crystal; symmetry; case; method; remark; result
Pt₂Al; Pmma; (001)-plane biaxial strain: -1.5%; TASK; -; DOS within ~0.4 eV of EF 0.208 states/eV per atom
Fe₆CoSi₇; P4/mmm; -; HSE06 hybrid DFT; -; "DOS within ~0.4 eV of EF 0.083 states/eV per atom; spin polarisation in the vicinity of the Fermi level 25.27 %; maximum spin magnetic moment on a single atom 1.127 Bohr magnetons"
CrRh2Ni9; P4/mmm; -; HSE06 hybrid DFT; -; "DOS within ~0.4 eV of EF 0.409 states/eV per atom; spin polarisation in the vicinity of the Fermi level -35.91 %; maximum spin magnetic moment on a single atom 3.327 Bohr magnetons"
CGe13Si2; P3m1; +2% biaxial strain in the (0001) plane, other dimensions held; rMS-RPBEl; -; DOS within ~0.4 eV of EF 0.066 states/eV per atom
La2LuNi9; R-3m; -; r2SCAN meta-GGA; -; DOS within ~0.4 eV of EF 0.932 states/eV per atom
Ta₃Nb₅N₈; P6̄m2; ordering with P6̄m2 symmetry, 6% of pairs unlike; r2SCAN meta-GGA; -; "DOS within ~0.4 eV of EF 0.100 states/eV per atom; E − E(P3m1 ordering) 0.732 meV/atom"
TiPt₃S₄Se₄; P3m1; 1 GPa; rev-vdW-DF2; -; DOS within ~0.4 eV of EF 0.327 states/eV per atom
Hf₂TaCo₉; R3̄m; -; LAK; -; DOS within ~0.4 eV of EF 1.276 states/eV per atom
Sc₈SnPb₃N₂; Amm2; -; r2SCAN meta-GGA; -; DOS within ~0.4 eV of EF 0.624 states/eV per atom
Y₅Ge₂O₁₂; C2/m; -3.6% strain along the [100] axis, no transverse cell relaxation; r2SCAN meta-GGA; -; "DOS within ~0.4 eV of EF 0.659 states/eV per atom; strain energy 16.81 meV/atom; longitudinal stress in uniaxial tension (+) or compression (−) -11.62 GPa"
Cr3FeCo4; Fmm2; -; DFT (PBEsol); -; DOS within ~0.4 eV of EF 1.057 states/eV per atom
HfZr₂NbO₈; I4/mmm; -; AM05; -; DOS within ~0.4 eV of EF 0.390 states/eV per atom
Sn3C6Si5; R3m; -; r2SCAN meta-GGA; -; DOS within ~0.4 eV of EF 0.148 states/eV per atom
W₅Te₈; C2/m; -; r²SCAN+rVV10; -; DOS within ~0.4 eV of EF 0.524 states/eV per atom
Ba₃TiAl₂O₉; P3̄m1; -; optB88-vdW; -; DOS within ~0.4 eV of EF 0.720 states/eV per atom
La₂Pt₈NiPd; P6/mmm; (101̄0)-plane biaxial strain: -2%; HSEsol; -; DOS within ~0.4 eV of EF 0.530 states/eV per atom
Fe₅GaIn₂; P4/mmm; 10 GPa; DFT (PBEsol); -; "DOS within ~0.4 eV of EF 0.980 states/eV per atom; spin polarisation in the vicinity of the Fermi level -44.93 %; maximum spin magnetic moment on a single atom 2.608 Bohr magnetons"
SrY₂S₃; P3̄m1; ordering with P3m1 symmetry, 17% of pairs unlike; r²SCAN-L; doubtful: a label or description may not fit the structure that was computed; DOS within ~0.4 eV of EF 0.345 states/eV per atom
IrAlO₄; I4₁md; +2% strain along the [110] axis, no transverse cell relaxation; DFT (PBEsol); -; "DOS within ~0.4 eV of EF 0.357 states/eV per atom; strain energy 3.605 meV/atom; longitudinal stress in uniaxial tension (+) or compression (−) 6.394 GPa"
Hf2NbSnS8; P2/m; -; HSE06+D3(BJ); -; DOS within ~0.4 eV of EF 0.181 states/eV per atom
VNi₂Si₃; P4̄m2; -; r2SCAN meta-GGA; -; DOS within ~0.4 eV of EF 0.593 states/eV per atom
NbMoSe₄; P3̄m1; -1% [112̄0] uniaxial strain; rev-vdW-DF2; -; "DOS within ~0.4 eV of EF 0.414 states/eV per atom; strain energy 1.032 meV/atom; longitudinal stress in uniaxial tension (+) or compression (−) -1.463 GPa"
Ge₂S₂TeSe; Pmc2₁; -; SCAN+rVV10; -; DOS within ~0.4 eV of EF 0.218 states/eV per atom
Co3Ni3Ge2Si4; Pm; +2.25% shear strain between [100] and [010]; r2SCAN meta-GGA; -; "DOS within ~0.4 eV of EF 0.498 states/eV per atom; strain energy 2.223 meV/atom; σ_shear 2.714 GPa"